Computed values

When an N atom (bonded to C and W; accepting an H bond from O) of intact adsorbed W(NtBu)2(NMe2)2 on amorphous Al2O3 surface with OH at an areal density of 7.2 nm⁻² (surface coverage 0.45 nm⁻²) is calculated with r2SCAN on r2SCAN+rVV10 geometries (remark: one small patch, and a learned potential made the glass; the surface is metastable, as it has a lower form; at best metastable, as a reacted form is lower), the ground-state q_Bader(N) is -1.19 e, the N Bader charge (core-hole state, incl. hole charge) is -1.10 e and the ΔN_Bader of the adsorbate (core-hole state minus ground state, overestimates charge transfer) is 0.14.
When the S_O–S_O center in β-Ga2O3 (#12) (global-minimum configuration found for each charge state) is calculated with HSE06 (remark: the pair may not be bound; not checked against measurements), the P_min (q = 0), lowest principal value of the elastic dipole tensor Pij (P > 0 for expansion) is 18.6 eV, the intermediate principal elastic dipole component, charge 0 (sign convention: positive = expansive) is 24.3 eV and the maximum eigenvalue of the elastic dipole tensor Pij for q = 0 (positive = expansive) is 35.5 eV.
When a single Ti atom adsorbed at the B step edge (triangular microfacet) of Au(111) is calculated with transition-state theory on RPBE with r2SCAN+rVV10's prefactor (remark: the same calculation in r2SCAN+rVV10 missed its lab check on barriers; the adatom is metastable, as it's lower once it enters or rearranges the surface; only a scale, as the barrier is under 3 kT), the adatom jump rate per path on the terrace at 250 °C is 2.1e+11 s⁻¹ and the adatom jump rate per path on the terrace at 400 °C is 3.8e+11 s⁻¹.
We ran PBEsol on r2SCAN+rVV10 geometries on a (111)-oriented BaTiO3/BaZrO3 perovskite superlattice (3 and 1 cation planes in turn, stress-free, space group Cm, pseudocubic axes a ≤ b ≤ c) (remark: this method missed its lab check; functionals give different space groups) and found that its ε∞ along a is 5.91, its high-frequency dielectric constant along b is 5.91 and its high-frequency dielectric constant along c is 5.77.